DFT results

trigonal Ga₃AlB₄N₈ in P3m1, silicon atom occupying a boron lattice site (SiB) (site 2 of 4), 8.33% Si doping
functional: TASK
remark: doubtful
total spin moment per cell: 0.363 Bohr magnetons
largest on-site spin moment: 0.041 Bohr magnetons

trigonal Ba₅Ta₄O₁₅ in P3̄m1, lead atom occupying a tantalum lattice site (PbTa) (3-fold site), sublattice concentration 1/4
functional: vdW-DF-cx
total spin moment per cell: 1.001 Bohr magnetons
largest on-site spin moment: 0.283 Bohr magnetons

cubic Cs₂NaBiCl₆ in Fm3̄m, neutral interstitial bismuth (Biᵢ), periodic cell with 30 atoms
functional: DFT-HSE06
remark: doubtful
total spin moment per cell: 0.000 Bohr magnetons
largest on-site spin moment: 0.150 Bohr magnetons

Sc2S3 in Fddd, Nb substituting for Sc (site 1 of 2), 1 in 16
functional: DFT-r2SCAN
total spin moment per cell: 2 Bohr magnetons
largest on-site spin moment: 1.070 Bohr magnetons

perovskite ZnGeO₃ in Pnma, silver atom occupying a zinc lattice site (AgZn), sublattice concentration 1/8
functional: DFT-PBEsol
total spin moment per cell: 1 Bohr magnetons
largest on-site spin moment: 0.416 Bohr magnetons

Ga4Al2N5P in Cm, neutral Ga vacancy (site 3 of 4), 36-atom cell
functional: DFT-PBEsol
remark: doubtful
total spin moment per cell: 0.909 Bohr magnetons

orthorhombic Hg₂Zn₅Se₇ in Imm2, copper atom occupying a mercury lattice site (CuHg), sublattice concentration 1/4
functional: r2SCAN+D3(BJ)
remark: doubtful: the moment doesn't fit the electron count, so bands are partly filled on this k-mesh
total spin moment per cell: 0.664 Bohr magnetons
largest on-site spin moment: 0.202 Bohr magnetons

LN-type ZnSnO₃, palladium atom occupying a zinc lattice site (PdZn), sublattice concentration 1/8
functional: DFT-r2SCAN
total spin moment per cell: 2 Bohr magnetons
largest on-site spin moment: 1.323 Bohr magnetons

monoclinic SiS₂ in P2₁/c, indium atom occupying a silicon lattice site (InSi), 25% In doping
functional: DFT (LDA)
total spin moment per cell: 1 Bohr magnetons
largest on-site spin moment: 0.237 Bohr magnetons

rhombohedral InGaAl₂O₆ in R3̄, neutral indium vacancy defect (VIn), periodic cell with 40 atoms
functional: MGGAC
total spin moment per cell: 2.979 Bohr magnetons
largest on-site spin moment: 0.312 Bohr magnetons

CrNi7 in P-6m2, Au substituting for Ni (site 3 of 3), 1 in 21
functional: HISS
remark: doubtful: the cells may be in different spin or electronic states, so their differences needn't come from the stated change
total spin moment per cell: 29.52 Bohr magnetons

monoclinic CuIrS₂ in P2₁/m, neutral antisite iridium on the sulfur sublattice (IrS) (site 2 of 2), periodic cell with 32 atoms
functional: DFT (LDA)
total spin moment per cell: 0.998 Bohr magnetons
largest on-site spin moment: 0.485 Bohr magnetons

monoclinic LaTaO4 in P21/c, Eu substituting for La, 1 in 4
functional: DFT-PBEsol
total spin moment per cell: 6 Bohr magnetons
largest on-site spin moment: 5.949 Bohr magnetons

orthorhombic RaAg₂SnS₄ in I222, neutral tin vacancy defect (VSn), periodic cell with 32 atoms
functional: DFT-PBEsol
remark: doubtful: the moment doesn't fit the electron count, so bands are partly filled on this k-mesh
total spin moment per cell: 1.873 Bohr magnetons
largest on-site spin moment: 0.241 Bohr magnetons

orthorhombic SnGeO₄ in Cmmm, arsenic atom occupying an oxygen lattice site (AsO) (next to 2 Ge and 1 Sn), sublattice concentration 1/16
functional: DFT (LDA)
remark: doubtful: the moment doesn't fit the electron count, so bands are partly filled on this k-mesh
total spin moment per cell: 0.855 Bohr magnetons
largest on-site spin moment: 0.348 Bohr magnetons

trigonal MgCdZn₂Se₄ in P3m1, indium atom occupying a zinc lattice site (InZn) (site 1 of 2), sublattice concentration 1/8
functional: DFT-PBEsol
remark: doubtful: the moment doesn't fit the electron count, so bands are partly filled on this k-mesh
total spin moment per cell: 0.555 Bohr magnetons
largest on-site spin moment: 0.118 Bohr magnetons